First-principles data

crystal  case  functional  remark  result
amorphous SiO2 surface with an OH density of 4.1 nm⁻²  reaction Mo(CO)6 → Mo(CO)5* + CO at a full inhibitor layer of butanoic acid (bound by nPrCOOH + OH* → C4H7O2* + H2O; 3.4 per nm²), A = 1.45 nm², P = 10 Pa  transition-state theory on ωB97M-V//r2SCAN+rVV10  not checked against measurements; one patch of a glass that a learned potential made; the slab has a lower form; with estimated vibrations  log10(k/s⁻¹) from the adsorbed state at 250 °C -0.4
amorphous HfO2 with 6.7 OH per nm²  reaction [C2H2N3]* + Hf(NMe2)4 → NMe2* + [C2H2N3]Hf(NMe2)3* (Hf(NMe2)4 = tetrakis(dimethylamido)hafnium) at a full inhibitor layer of 1,2,4-triazole (bound by triazole + OH* → C2H2N3* + H2O; 4.2 per nm²), 1.19 nm² cell, gas at 10 Pa  transition-state theory on ωB97M-V//r2SCAN+rVV10  not checked against measurements; an unconfirmed saddle; one patch of a glass that a learned potential made; with estimated vibrations  log10(k/s⁻¹) from the adsorbed state at 250 °C 1.1
NH2/NH-terminated amorphous Si3N4 (4.3 NH2/nm², 4.3 NH/nm²)  reaction N-H* + HfCl4 → N-HfCl3* + HCl at a full inhibitor layer of HCOOH (bound by HCOOH + NH2* → CHO2* + NH3; 4.3 per nm²), less one molecule per cell,, A = 1.16 nm², P = 10 Pa  transition-state theory on rev-vdW-DF2//r2SCAN+rVV10  not checked against measurements; its edge-sharing tetrahedra may be unusually reactive; one patch of a glass that a learned potential made; the slab has a lower form; with estimated vibrations  log10(k/s⁻¹) from the adsorbed state at 250 °C -1.0
amorphous Al2O3 with 7.2 OH per nm²  reaction O-H* + MoO2Cl2 → O-MoO2Cl* + HCl at a full inhibitor layer of 1,2-ethanedithiol (bound by ethanedithiol + OH* → C2H5S2* + H2O; 2.7 per nm²), less one molecule per cell,, 1.11 nm² cell, gas at 10 Pa  transition-state theory on optB88-vdW//r2SCAN+rVV10  not checked against measurements; one patch of a glass that a learned potential made; the slab has a lower form; with estimated vibrations  log10(k/s⁻¹) from the adsorbed state at 400 °C 5.0
bare TiN(100) surface  reaction [C6H13S]* + Ru(EtCp)2 → EtCp* + [C6H13S]Ru(EtCp) (Ru(EtCp)2 = bis(ethylcyclopentadienyl)ruthenium) at a full inhibitor layer of hexanethiol (bound by HexSH → C6H13S* + ½ H2; 5.6 per nm²), less one molecule per cell,, A = 1.78 nm², P = 10 Pa  transition-state theory on rev-vdW-DF2//r2SCAN+rVV10  not checked against measurements; from a constrained structure, not a true saddle; with estimated vibrations  log10(k/s⁻¹) from the adsorbed state at 250 °C -44.7
bare ruthenium(0001)  reaction [C5H9O2]* + HfCp(NMe2)3 → NMe2* + [C5H9O2]Hf(C5H5)(NMe2)2* (HfCp(NMe2)3 = (cyclopentadienyl)tris(dimethylamido)hafnium) at a full inhibitor layer of pivalic acid (bound by tBuCOOH → C5H9O2* + ½ H2; 3.8 per nm²), A = 1.57 nm², P = 10 Pa  transition-state theory on optB88-vdW//r2SCAN+rVV10  not checked against measurements; from a constrained structure, not a true saddle; its electronic state is in doubt; with estimated vibrations  log10(k/s⁻¹) from the adsorbed state at 250 °C -33.8
bare tungsten(110)  reaction HfCp(NMe2)3 → Hf(C5H5)(NMe2)2* + NMe2* (HfCp(NMe2)3 = (cyclopentadienyl)tris(dimethylamido)hafnium) at a full inhibitor layer of butylamine (bound by BuNH2 → C4H10N* + ½ H2; 6.1 per nm²), A = 1.48 nm², P = 10 Pa  transition-state theory on optB88-vdW//r2SCAN+rVV10  not checked against measurements; a surface atom is drawn up, over an unknown barrier; from a constrained structure, not a true saddle; with estimated vibrations  log10(k/s⁻¹) from the adsorbed state at 250 °C -94.2